thermal ALD of NiSi on Ni/Si-terminated NiSi(010) (axes b < a < c) from Ni(CH2CHCH2)Cp, then SiH3N(CH3)2, doses: 10 Pa for 2 s then 100 Pa for 10 s, with 5 s purges by a mean-field microkinetic model on rev-vdW-DF2 (worse than guessing on published processes) (remark: this model missed its lab check; growth from the precursor alone may be false; the precursor already loosens a ligand as it lands; the model has no sink for the precursor's carbon, so any that stays limits growth; saturation is unsure, as dense layers rebuild the surface; no growth of NiSi, with solid C favoured; that may be false, as this functional puts deposition too far uphill; a gap in growth may be false, as a full layer can jam in the model) → net Ni atom uptake per ALD cycle at 400 °C 0.00 atoms/nm², net Si atom uptake per ALD cycle at 400 °C 0.00 atoms/nm²
thermal ALD of Ni on Ni(111) from Ni(CH2CHCH2)Cp, then N2O, doses: 10 Pa for 2 s then 100 Pa for 10 s, with 5 s purges by a mean-field microkinetic model on r²SCAN+rVV10//rev-vdW-DF2 (worse than guessing on published processes) (remark: this model missed its lab check; the model has no sink for the precursor's carbon, so any that stays limits growth; no growth of Ni, with solid C favoured; that may be false, as this functional puts deposition too far uphill) → net Ni atom uptake per ALD cycle at 100 °C 0.0050 atoms/nm², net Ni atom uptake per ALD cycle at 200 °C 0.00 atoms/nm²